First-principles data

Q: What does DFT-r2SCAN give for NaCl-type KBr?
A: The zone-center transverse-optic mode frequency ωTO is 116 1/cm.
As measured, it has a zone-centre TO phonon of 114.8 cm⁻¹ (NaCl structure, hyper-Raman).

Task: estimate the PET-OMAD, harmonic, on a structure that the potential relaxed and DFT didn't result for zinc-blende GaN [F-43m].
Answer: zone-center transverse-optic mode frequency ωTO 531 1/cm
Experiment gives it a zone-centre TO phonon of 552 cm⁻¹ (cubic, 298 K, Raman scattering).

Task: estimate the r²SCAN+rVV10 result for rock-salt PbSe [Fm-3m] (remark: from a repeat of the vibrations alone).
Answer: zone-center transverse-optic mode frequency ωTO 45.5 1/cm
When PbSe (Fm-3m) is measured, the zone-centre TO phonon is 44 cm⁻¹ (300 K).

Task: estimate the DFT-r2SCAN result for rock-salt NaF [Fm-3m].
Answer: zone-center transverse-optic mode frequency ωTO 262 1/cm
In experiments on it, the zone-centre TO phonon is 246 cm⁻¹ (far-infrared spectroscopy).

Q: What does r²SCAN+rVV10 give for BaMnO3 [P6_3mc] (remark: the highest polar mode's)?
A: The zone-center transverse-optic mode frequency ωTO is 617 1/cm.

Task: estimate the vdW-DF-cx result for 3C-SiC.
Answer: zone-center transverse-optic mode frequency ωTO 783 1/cm
Experimentally, SiC (F-43m) has a zone-centre TO phonon of 796 cm⁻¹ (3C, bulk value).

Task: estimate the DFT (LDA) result for MnWO4 [P2/c] (remark: the highest polar mode's).
Answer: zone-center transverse-optic mode frequency ωTO 768 1/cm

Task: estimate the B3LYP result for zinc-blende InSb.
Answer: zone-center transverse-optic mode frequency ωTO 166 1/cm
In experiments on it, the zone-centre TO phonon is 180 cm⁻¹ (300 K).

Task: estimate the r²SCAN0 result for WOCl4 [I4] (remark: the highest polar mode's).
Answer: zone-center transverse-optic mode frequency ωTO 903 1/cm

Q: What does DFT-PBE give for zinc-blende ZnSe [F-43m]?
A: The zone-center transverse-optic mode frequency ωTO is 194 1/cm.
Experiment gives ZnSe (F-43m) a zone-centre TO phonon of 205 cm⁻¹ (zincblende, single crystal, 300 K, Raman scattering).

Q: What does DFT-HSE06 give for LaVO4 [P2_1/c] (remark: the highest polar mode's)?
A: The zone-center transverse-optic mode frequency ωTO is 908 1/cm.

Q: What does RPBE give for rock-salt NaCl?
A: The zone-center transverse-optic mode frequency ωTO is 130 1/cm.
Experiment gives it a zone-centre TO phonon of 164 cm⁻¹ (cubic).